DFT results

Q: What does r2SCAN+rVV10 give for Sc replacing W (Sc(W)) in Mo₃Se₂Te₆W (P3m1) (1 in 4) (remark: doubtful)?
A: The total spin moment per cell is 0.347 μB and the largest local magnetic moment (spin contribution) is 0.075 μB.

Task: estimate the GGA-PBEsol result for Hg replacing In (Hg(In)) in Sc₅In₂N₇ (scandium indium nitride) (Immm) (1 in 4) (remark: doubtful).
Answer: total spin moment per cell 0.495 μB and largest local magnetic moment (spin contribution) 0.053 μB

Task: estimate the GGA-PBE result for a neutral As vacancy (V(As)) (site 5 of 5) in AlAs₅Ga₅P (Pm) (24-atom cell) (remark: doubtful).
Answer: total spin moment per cell 0.330 μB and largest local magnetic moment (spin contribution) 0.045 μB

Task: estimate the r²SCAN result for a neutral Ge vacancy (V(Ge)) (next to 3 Ge and 1 Si) in Ge₃Si₁₁ (R3m) (42-atom cell).
Answer: total spin moment per cell 0.022 μB and largest local magnetic moment (spin contribution) 0.002 μB

Q: What does r²SCAN give for a neutral Al interstitial (Alᵢ) in Al₃InO₆ (aluminum indium oxide) (R3) (40-atom cell) (remark: doubtful)?
A: The total spin moment per cell is 0.334 μB and the largest local magnetic moment (spin contribution) is 0.037 μB.

Q: What does optB88-vdW give for P replacing S (P(S)) (site 2 of 2) in Mo₂SSe₃ (P3m1) (1 in 6) (remark: doubtful)?
A: The total spin moment per cell is 0.356 μB and the largest local magnetic moment (spin contribution) is 0.111 μB.

Task: estimate the GGA-PBE result for Se replacing Br (Se(Br)) in K₂PtBr₄ (potassium platinum bromide) (P4/mmm) (under +2.4% of biaxial strain in the (001) plane (on the ordered crystal's own axes), 6.25% Se).
Answer: total spin moment per cell 1 μB and largest local magnetic moment (spin contribution) 0.271 μB

Q: What does PBE+D3(BJ) give for Pb substituting for Ga in In3GaSe4 (Cm) (under +1% of biaxial strain in the (10-10) plane, 1 in 4) (remark: doubtful: the moment doesn't fit the electron count, so bands are partly filled on this k-mesh)?
A: The total spin moment per cell is 0.630 μB and the largest local magnetic moment (spin contribution) is 0.063 μB.

Q: What does GGA-PBE give for In replacing Si (In(Si)) (site 1 of 2) in Ge₃N₈Si₃ (C2) (1 in 6)?
A: The total spin moment per cell is 1 μB and the largest local magnetic moment (spin contribution) is 0.097 μB.

Task: estimate the PBE+D3 result for Cl replacing O (Cl(O)) (site 3 of 3) in low-temperature AsLi₃O₄ (1 in 16).
Answer: total spin moment per cell 1 μB and largest local magnetic moment (spin contribution) 0.436 μB

Task: estimate the LDA result for Br substituting for Se (next to 3 Zr) in HfZrSe4 (P-3m1) (under +1.5% of biaxial strain in the (0001) plane, 25% Br) (remark: doubtful).
Answer: total spin moment per cell 0.248 μB and largest local magnetic moment (spin contribution) 0.088 μB

Q: What does r²SCAN give for vanadium replacing Se in trigonal K₃NaO₈Se₂ (1 in 6)?
A: The total spin moment per cell is 1 μB and the largest local magnetic moment (spin contribution) is 0.392 μB.

Task: estimate the LDA+U result for a neutral Zn vacancy (V(Zn)) in kesterite Cu₂S₄SnZn (32-atom cell) (remark: doubtful: the moment doesn't fit the electron count, so bands are partly filled on this k-mesh).
Answer: total spin moment per cell 0.577 μB and largest local magnetic moment (spin contribution) 0.033 μB

Task: estimate the GGA-PBE result for Si replacing P (Si(P)) in Al₂NP (P3m1) (11.1% Si) (remark: doubtful).
Answer: total spin moment per cell 0.270 μB and largest local magnetic moment (spin contribution) 0.040 μB

Task: estimate the vdW-DF-C09 result for Ti replacing vanadium (Ti(V)) in VAl₃O₆ (vanadium aluminum oxide) (R3) (1 in 4).
Answer: total spin moment per cell 7 μB and largest local magnetic moment (spin contribution) 1.981 μB

Q: What does r²SCAN give for a neutral H interstitial in A-type Y2O3 (P-3m1) (30-atom cell)?
A: The total spin moment per cell is 1 μB and the largest local magnetic moment (spin contribution) is 0.201 μB.

Task: estimate the PBE+D3(BJ) result for Sb replacing Se (Sb(Se)) in Mg₂S₃Se₃SnZn₃ (P31m) (1 in 9) (remark: doubtful: the moment doesn't fit the electron count, so bands are partly filled on this k-mesh).
Answer: total spin moment per cell 0.750 μB and largest local magnetic moment (spin contribution) 0.207 μB

Task: estimate the PBE+D3(BJ) result for Au replacing Cd (Au(Cd)) in PbCdI₄ (lead cadmium iodide) (P3m1) (1 in 4).
Answer: total spin moment per cell 1 μB and largest local magnetic moment (spin contribution) 0.276 μB

Task: estimate the PBE+D3(BJ) result for a neutral Be vacancy (4-fold site) in BaBe3O4 (P-62c) (64-atom cell).
Answer: total spin moment per cell 2 μB and largest local magnetic moment (spin contribution) 0.270 μB

Q: What does GGA-PBE give for P substituting for O in stishovite (SiO2) (P42/mnm) (1 in 16)?
A: The total spin moment per cell is 1 μB and the largest local magnetic moment (spin contribution) is 0.344 μB.

Task: estimate the PBE+D3(BJ) result for Br substituting for S (next to 3 In) in InGaS2 (P-6m2) (6.25% Br) (remark: doubtful: the moment doesn't fit the electron count, so bands are partly filled on this k-mesh).
Answer: total spin moment per cell 0.556 μB and largest local magnetic moment (spin contribution) 0.083 μB

Q: What does r2SCAN+rVV10 give for a neutral Ba vacancy (V(Ba)) in Ba₂ZrTiO₆ (barium zirconium titanium oxide) (Fm3̄m) (40-atom cell) (remark: doubtful: the moment doesn't fit the electron count, so bands are partly filled on this k-mesh)?
A: The total spin moment per cell is 0.700 μB and the largest local magnetic moment (spin contribution) is 0.036 μB.

Task: estimate the r²SCAN result for Ge substituting for Bi in tetragonal scheelite BiVO4 (I41/a) (1 in 4).
Answer: total spin moment per cell 1 μB

Q: What does LDA give for B replacing Si (B(Si)) in GeO₄Si (Pc) (1 in 4)?
A: The total spin moment per cell is 1 μB and the largest local magnetic moment (spin contribution) is 0.253 μB.

Q: What does HSE give for As replacing S (As(S)) in Al₄SSe₃ (P3m1) (25% As) (remark: doubtful)?
A: The total spin moment per cell is 1 μB.

Task: estimate the r2SCAN+rVV10 result for Al replacing Ni (Al(Ni)) (site 3 of 3) in Ni₃O₆Te (R3) (1 in 12) (remark: doubtful: the moment doesn't fit the electron count, so bands are partly filled on this k-mesh).
Answer: total spin moment per cell 5.519 μB and largest local magnetic moment (spin contribution) 1.632 μB

Q: What does GGA-PBEsol give for Ta replacing Zr (Ta(Zr)) in reidite (O₄SiZr) (1 in 4)?
A: The total spin moment per cell is 1 μB and the largest local magnetic moment (spin contribution) is 0.717 μB.

Q: What does r²SCAN give for N replacing O (N(O)) in scheelite O₄SrW (6.25% N)?
A: The total spin moment per cell is 1 μB and the largest local magnetic moment (spin contribution) is 0.532 μB.

Q: What does PBE+D3(BJ) give for a neutral I-on-Ti antisite in FeOCl-type TiNI (24-atom cell) (remark: doubtful)?
A: The total spin moment per cell is 0.223 μB and the largest local magnetic moment (spin contribution) is 0.030 μB.

Task: estimate the LDA result for a neutral Se vacancy (V(Se)) (site 1 of 3) in a sheet of HfSSe (27-atom cell) (remark: doubtful).
Answer: total spin moment per cell 0.000 μB

Task: estimate the GGA-PBE result for a neutral In vacancy (V(In)) (site 2 of 2) in defect chalcopyrite In₂Se₄Zn (under -1% of biaxial strain in the (001) plane, 35-atom cell).
Answer: total spin moment per cell 1 μB and largest local magnetic moment (spin contribution) 0.219 μB

Task: estimate the GGA-PBE result for GeO₇PSn₃ (Pmm2) (far pair) (remark: doubtful).
Answer: total spin moment per cell 2 μB, largest local magnetic moment (spin contribution) 0.376 μB and pair interaction energy (negative = attractive) 0.344 eV